Calculated properties

ordered SrMg0.5Cd0.5Al4 (Immm, orthorhombic) was studied in SevenNet-l3i5 (machine-learned potential), where its transverse acoustic velocity v_T in polycrystalline form equals 2.413 km/s and its Debye temperature from elastic constants equals 284.7 K.
Within r²SCAN, InFe2Mn (Fm-3m, cubic) (remark: not the ground state) is found to have a V/N of 14 Å3/atom.